Computed values

crystal  symmetry  system  functional  remark  formation energy [eV]
NiTi₅Zr₂Si₈  Pm, #6  neutral O at an interstitial site, 32-atom supercell, elemental reference states  r2SCAN  -  -2.23
Au₂Pt₃  P3̄m1, #164  neutral Pt monovacancy (next to 6 Au and 6 Pt), supercell of 35 atoms, under gold-rich conditions  SevenNet-0 (machine-learned potential)  -  0.76
Al₃ZnCu₄  Pmma, #51  neutral Zn monovacancy, 32-atom supercell, elemental reference states  HSE06  doubtful: it includes the strain energy of another functional's geometry  0.74
GaInS₂  I4/mcm, #140  neutral S monovacancy, 32-atom supercell, elemental reference states  HSE06  doubtful: it includes the strain energy of another functional's geometry  2.37